[r2SCAN+rVV10] rhombohedral La2IrS [No. 166]: absorption cross section per unit volume of a small sphere in water from 400 to 700 nm = 9.4 μm²/μm³, absorption cross section per unit volume of a small sphere in water from 700 to 1350 nm = 8.7 μm²/μm³